DFT (PBEsol) run on Ag2PbGeS4 [C2/m] (remark: doubtful: it includes the strain energy of another functional's geometry) finished: formation energy = -0.21 eV atom⁻¹; vs observed: Ag2PbGeS4 (phase not stated): formation enthalpy -303.6 kJ/mol, or -0.3933 eV/atom (298 K, saturated solid solution based on the compound, extrapolated from 240-290 C, EMF)
DFT (PBEsol) run on CoF₂ [P4₂/mnm, no. 136] finished: formation energy = -1.62 eV atom⁻¹; vs observed: formation enthalpy -671.5 kJ/mol (tetragonal, 298 K)